Simulation summary

[DFT-PBE] MgSn3O4 (magnesium tin oxide) [P4/mmm]: enthalpy of formation = -1.3 eV per atom
[DFT-r2SCAN] Zr3Ti2Si3 (zirconium titanium silicide) [P63/mcm]: enthalpy of formation = -0.9 eV per atom
[PBE+D3(BJ)] ordered In0.5Ga0.5S [P-3m1]: enthalpy of formation = -0.6 eV per atom
[DFT-PBEsol] CrTiTaN3 [P-3m1]: enthalpy of formation = -1.2 eV per atom